{"compound": "fluorinated wurtzite ZnO(101̄0) (F coverage 11.9 nm⁻²)", "system": "surface O atom (bonded to 3 Zn, and to Zr of the adsorbate; 1.7 Å below the adsorbate-free surface's top heavy atom) beside reacted ZrCl4 (split into Cl3F2Zr (with F2 from the slab, on O and Zn) and Cl (on Zn)), adsorbate coverage of 0.75 per nm²", "method": "PBEsol ΔSCF on r2SCAN+rVV10 geometries", "remark": "its lab check passed, but had no case like this; the surface is metastable, as it has a lower form; other products may be lower", "core-level O 1s binding energy (from the vacuum level of the adsorbate-free surface, calibrated to one measured line) [eV]": 537.46, "core-level O 1s binding-energy shift (relative to the substrate's own line) [eV]": 0.27}
{"compound": "bare anatase TiO2(101)", "system": "O atom (bonded to C) of intact adsorbed CoCp(CO)2, coverage 0.86 per nm²", "method": "HSE06 ΔSCF on r2SCAN+rVV10 geometries", "remark": "its lab check passed, but had no case like this", "core-level O 1s binding energy (from the vacuum level of the adsorbate-free surface, calibrated to one measured line) [eV]": 538.98, "core-level O 1s binding-energy shift (relative to the substrate's own line) [eV]": 3.34}
{"compound": "SiO₂(101) (α-cristobalite, single SiOH: 4.9 nm⁻²)", "system": "O atom (in C10H10LaO3; bonded to O and C; one of 2 alike) of the adsorbed product of the step O-La(C5H5)2* + O3 → O-La(C5H5)(C5H5O3)* (earlier: LaCp3 binds at O-H and loses Cp as CpH), adsorbate coverage of 0.61 per nm²", "method": "HSE06 ΔSCF on r2SCAN+rVV10 geometries", "remark": "its lab check passed, but had no case like this; the product may have lower forms; less sure, as electrons probably drifted into a level that the hole pulls down", "core-level O 1s binding energy (from the vacuum level of the adsorbate-free surface, calibrated to one measured line) [eV]": 538.60, "core-level O 1s binding-energy shift (relative to the substrate's own line) [eV]": 0.65}
{"compound": "diamond(100)-2×1, clean, symmetric-dimer model", "system": "O atom (in C2H5O; bonded to C, and to C of the surface) of reacted EtOH (split into C2H5O (on C) and H (on C)), adsorbate coverage of 0.99 per nm²", "method": "PBEsol ΔSCF on r2SCAN+rVV10 geometries", "remark": "other products may be lower", "core-level O 1s binding energy (from the vacuum level of the adsorbate-free surface, calibrated to one measured line) [eV]": 537.99}